Computed values

According to r2SCAN meta-GGA, hexagonal ordered Zr3Ga0.5Al0.5 (space group P-6m2, No. 187) has a V/N of 21 Å3/atom.